Calculated properties

DFT-LDA run on Al2InTi3 (space group #123) (remark: doubtful: it includes the strain energy of another functional's geometry) finished: formation enthalpy = -0.35 eV per atom
optB88-vdW run on Pd6TiZr (space group #194) (remark: doubtful: it includes the strain energy of another functional's geometry) finished: formation enthalpy = -0.72 eV per atom
vdW-DF-cx run on WTlOBr4 (space group C2/m), neutral Br vacancy (site 2 of 2), 28-atom cell, from the pure elements (remark: doubtful: it includes the strain energy of another functional's geometry) finished: energy of formation = 2.54 eV
r²SCAN+rVV10 run on S3Zr (space group #11), Mn incorporated on the S sublattice (site 1 of 3), substitution level 1/24 finished: lattice parameter a = 4.992 Å, lattice constant b = 3.624 Å, cell length c = 9.093 Å, avg. dopant–NN distance = 2.386 Å, atomic volume change ΔΩ/Ω0 = -1.978 %
r²SCAN+rVV10 run on Al6CoNi4Rh (space group #25) finished: average DOS within approximately ±0.4 eV of the Fermi level = 0.399 states/eV per atom, spin polarization near the Fermi level = -7.74 %, maximum spin magnetic moment on a single atom = 1.101 Bohr magnetons
MS-PBEl run on AlFeNiTi (space group #216), neutral Al monovacancy, simulation box of 32 atoms finished: average DOS within approximately ±0.4 eV of the Fermi level = 0.453 states/eV per atom, spin polarization near the Fermi level = 55.08 %, total spin moment per cell = 4.998 Bohr magnetons, maximum spin magnetic moment on a single atom = 0.773 Bohr magnetons
DFT-LDA run on IrNi4 (space group I4/m), (110) surface, 11.9 Å film (remark: doubtful: the smearing may have much effect on the result) finished: total magnetic moment per atom = 0.03 μ_B/atom
r2SCAN meta-GGA run on Bi2Ge3O9 (space group #176), Be incorporated on the Bi sublattice, substitution level 1/4 finished: lattice parameter a = 6.943 Å, cell length c = 9.997 Å, ⟨d⟩ from the doped site to its 3 NNs = 1.556 Å, atomic volume change ΔΩ/Ω0 = -0.592 %
DD-r²SCANH run on AuC2K (space group #123), Ag incorporated on the Au sublattice, substitution level 1/8 finished: computed largest spacing between adjacent energy levels near the Fermi level = 3.616 eV, computed E_gap (HOMO-LUMO) = 3.616 eV
r²SCAN+D3(BJ)+SOC run on Ag3Cu2 (space group P4mm) (remark: doubtful: it includes the strain energy of another functional's geometry) finished: formation enthalpy = 0.07 eV per atom
vdW-DF run on F3InV(110) surface (space group #12), 11.1 Å slab finished: work function Φ = 3.74 eV
DD-r²SCANH run on chalcopyrite AgAlS2 (space group #122) finished: computed largest spacing between adjacent energy levels near the Fermi level = 3.790 eV, computed E_gap (HOMO-LUMO) = 3.790 eV [experiment: band gap = 3.13 eV (chalcopyrite)]
r²SCAN-L run on NiTaV4 (space group #65) (remark: doubtful: it includes the strain energy of another functional's geometry) finished: ΔE_mix vs. Cmmm V5Ni and Cmmm Ta5Ni = 14.93 meV per atom
DFT-LDA run on YO2 (space group C2/m), (010) surface, 9.3 Å film (remark: doubtful: it includes the strain energy of another functional's geometry) finished: γ_surf = 1.58 J/m²
r2SCAN meta-GGA run on C2SeTeZr4(11-20) surface (space group #187), 8.7 Å slab finished: mean nearest-neighbour distance = 2.396 Å, film thickness (nucleus to nucleus) = 8.317 Å, minimum atomic pair distance r_min = 2.206 Å
HSE06 hybrid DFT run on Ag4CaP2(001) surface (space group #136), 6.1 Å slab finished: computed energy band gap = 0.00 eV
WC run on Al3GaIn2Sb6 (space group #156), neutral In monovacancy (site 2 of 2), simulation box of 36 atoms (remark: doubtful: the moment doesn't fit the electron count, so bands are partly filled on this k-mesh) finished: total spin moment per cell = 0.610 Bohr magnetons, maximum spin magnetic moment on a single atom = 0.194 Bohr magnetons
r2SCAN meta-GGA run on Sc2NbSi2 (space group P4/mbm), (101) surface, 13.0 Å film finished: work function Φ = 3.64 eV
MACE-MPA-0 (machine-learned potential) run on alpha-AgVO3 (space group C2/c), (001) surface, 7.9 Å film finished: γ_surf = 0.36 J/m²
r²SCAN+rVV10 run on Al3Cu2Hf3Rh (space group #157), Ag incorporated on the Rh sublattice, substitution level 1/6 finished: ΔE_sub = 2.10 eV
r2SCAN meta-GGA run on Ni8Sb (space group #139) (remark: doubtful: it includes the strain energy of another functional's geometry) finished: formation enthalpy = -0.01 eV per atom
DFT (PBEsol) run on MoNiTi4 (space group #123) finished: average DOS within approximately ±0.4 eV of the Fermi level = 1.346 states/eV per atom
r2SCAN meta-GGA run on MgNi4Sr2Zn5 (space group #65) finished: polycrystalline transverse sound velocity = 2.461 km/s, Debye characteristic temperature from elastic data = 318.5 K
HSE06 hybrid DFT run on Al3CuY2(010) surface (space group #8), 6.6 Å slab finished: average DOS within approximately ±0.2 eV of the Fermi level = 0.413 states/eV per atom
HSE06 hybrid DFT run on Al2C2NbZr3 (space group #156), neutral Al monovacancy (next to 6 Al, 3 Nb and 3 Zr), vs. pure elements, 32 atoms/cell (remark: doubtful: it includes the strain energy of another functional's geometry) finished: energy of formation = 3.33 eV
HSE12s run on MgY4In3, (100) film, about 10 Å thick ({110} on the underlying cubic axes) finished: computed energy band gap = 0.00 eV
r2SCAN meta-GGA run on LaN2OTa(010) surface (space group #11), 3.9 Å slab finished: VBM depth below vacuum = 4.34 eV
optPBE-vdW run on Ir3Sn4(10-11) surface (space group #166), 7.1 Å slab (remark: doubtful: it includes the strain energy of another functional's geometry) finished: γ_surf = 0.98 J/m²
r²SCAN+D3(BJ) run on D019 Ti3In (space group P63/mmc), Zn substituting for In, 1 in 6 finished: ΔE_sub = 0.54 eV
BLYP run on Pd3Se (space group Cmcm), (110) surface, 4.5 Å film finished: average DOS within approximately ±0.2 eV of the Fermi level = 0.979 states/eV per atom
DFT (PBEsol) run on MgN5Ti4(001) surface (space group #71), 14.9 Å slab finished: γ_surf = 3.18 J/m²
SOGGA run on Au3La2Pd2(001) surface (space group #12), 6.7 Å slab finished: γ_surf = 1.43 J/m²